{"formula": "La4Sn2Si", "sg": "C2/m", "xc": "r²SCAN", "Sn-site Vzz [×10²¹ V/m²]": 20.2, "EFG asymmetry parameter η at the Sn site": 0.26, "Si-site Vzz [×10²¹ V/m²]": 3.28, "EFG asymmetry parameter η at the Si site": 0.06}
{"formula": "K5NaO2Se", "sg": "P4/mmm", "xc": "r2SCAN+rVV10 shifted to the HSE06 gap", "ordinary-ray index of refraction at a wavelength of 589 nm": 2.03, "refractive index for 589 nm light polarised parallel to the c-axis": 2.01}
{"formula": "F₄K₂O₂Ru", "sg": "C2/m", "xc": "HSE06", "calculated band gap Eg [eV]": 3.13}
{"formula": "AgCu₄Hf", "sg": "F-43m", "xc": "r²SCAN", "absorption cross section per particle volume (C_abs/V) for a small sphere immersed in water, 400 to 700 nm [μm²/μm³]": 16, "absorption cross section per particle volume (C_abs/V) for a small sphere immersed in water, 700 to 1350 nm [μm²/μm³]": 4.0}